DFT results

compound  space group  functional  ρλ along the worst axis [×10⁻¹⁶ Ω m²]
AuSnTe3  P-1  r2SCAN+rVV10  880
Ni$_{3}$Sn$_{5}$Y$_{2}$  Cmc2$_{1}$, orthorhombic  r2SCAN meta-GGA  55.3
Ag$_{3}$Sb  Pmmn, orthorhombic  r2SCAN meta-GGA  37.2
Gd3Mg3InGa2  P-62m  r2SCAN meta-GGA  198